Computed values

compound, symmetry, functional, result
rubidium bismuth manganese selenide RbBiMnSe3, P21/m, r2SCAN+rVV10, principal EFG component V_zz at the Rb site -1.75 ×10²¹ V/m²; electric field gradient asymmetry η at the rubidium nucleus 0.57; magnitude of e²qQ/h at the Rb site 5.63 MHz; position of the highest-frequency peak in the rubidium NQR spectrum 2.97 MHz; principal EFG component V_zz at the Bi site -9.86 ×10²¹ V/m²; electric field gradient asymmetry η at the bismuth nucleus 0.19
francium mercury plutonium selenide FrHgPuSe3, Cmcm, r2SCAN+rVV10, magnetic polarization J 0.30 T